When the reaction BHF* → BF* + H* on Ir(100) is calculated with rev-vdW-DF2 (remark: the saddle is mainly another motion than the bond's breaking), the B-H distance in the transition state (breaking bond) is 1.23 Å, the magnitude of the transition state's imaginary frequency (rigid slab) is 32 cm-1, the net Bader charge on the adsorbate in the transition state is 0.06 e and the zero-point correction to the forward barrier is -0.01 eV.
We ran HSE06 on a missing B atom paired with a C dopant on an As site in cubic boron arsenide [F-43m, #216] (lowest formation energy configuration for each q) (remark: not checked against measurements) and found that its lowest principal value of the elastic dipole (positive if it expands the crystal) (charge -2, Fermi level at the valence band top) is -20.9 eV, its middle principal value of the elastic dipole (positive if it expands the crystal) (charge -2, Fermi level at the valence band top) is -10.2 eV and its highest principal value of the elastic dipole (positive if it expands the crystal) (charge -2, Fermi level at the valence band top) is -3.3 eV.
We ran HSE06 on r²SCAN geometries on MgZnO2 (Pmc21) with Ga on 12.5% of the Zn sites (2.6×10²¹ cm⁻³) (ordered alloy, periodic array of neutral dopants, at the undoped r2SCAN lattice, no spin-orbit coupling) (remark: this method missed its lab check) and found that its calculated change in the band gap (undoped host with as many electrons in jellium) is -0.304 eV, its rise of the absorption edge (undoped host with as many electrons in jellium) is 1.417 eV, its optical effective mass (undoped host with as many electrons in jellium) is 0.547 m_e and its unscreened plasma energy (undoped host with as many electrons in jellium) is 2.58 eV.
We ran r²SCAN+rVV10 on the ligand transfer F* + SiCl(CH3)3 → Cl* + SiF(CH3)3, which hands Cl to a top Li atom (originally bonded to 5 F) on LiF (100) (in-plane supercell area: 1.18 nm2) and found that its Cl-Li distance at the transition state (a bond that the reaction forms) is 2.32 Å, its Si-F distance at the transition state (a bond that the reaction forms) is 1.90 Å, its Si-Cl distance at the transition state (a bond that the reaction breaks) is 2.35 Å, its F-Li distance at the transition state (a bond that the reaction breaks) is 2.38 Å and its lower bound on the transition state's imaginary frequency is 98 cm-1.
We ran HSE06-D3//r²SCAN+rVV10 on CF3COOH adsorbed on bare monoclinic ZrO2(-111) (coverage 0.75 per nm², reacted: split into C2O2F3 (on Zr) and H (on O), 1 O-H bond opened) (remark: not checked against measurements; other products may be lower) and found that its reactive adsorption energy from the gas (negative if exothermic) is -2.84 eV.
We ran PBEsol on r²SCAN+rVV10 geometries on the Pt(111)/w-Al0.67Sc0.33N(0001)/Pt(111) capacitor in short circuit (8 cation planes, zigzag-chain alloy, strained fcc platinum electrodes, atomically sharp interfaces, single domain, Ta interlayer substituting the first metal plane of the top electrode, polarization pointing away from the top electrode) (remark: the same calculation in HSE06 missed its lab check; an electrode reconstructed) and found that its electron barrier (interface that the polarization points away from) is 0.59 eV, its electron barrier (interface that the polarization points toward) is 1.94 eV, its hole barrier (interface that the polarization points away from) is 2.33 eV and its hole barrier (interface that the polarization points toward) is 0.97 eV.
We ran CCSD(T)//ωB97X-D3(BJ) on the protolytic elimination of HCl from CuCl + CH3CH2OH to form Cu(CH3CH2O) in the gas phase (remark: the same calculation in ωB97M-V missed its lab check on transition metals' reaction enthalpies) and found that its reaction enthalpy at 298 K is 118.0 kJ/mol.
When Cu(hfac)(cod) adsorbed on Al-terminated θ-CuAl2(001) precovered with 3.8 C2H5 per nm² (1.83 nm² cell, cod: 1,5-cyclooctadiene, hfac: hexafluoroacetylacetonate) is calculated with RPBE//rev-vdW-DF2 (remark: the same calculation in rev-vdW-DF2 missed its lab check on clean surfaces; the layer rearranges into a higher form than its reference, and a lower one may exist; an adsorbed state may be short-lived; it may split as it lands; a bond is so stretched that an adsorbate may be little more than its pieces; the clean surface was searched harder than the layer; it binds differently on the clean surface), the change in adsorption energy from the clean surface (positive if weaker) is 2.05 eV.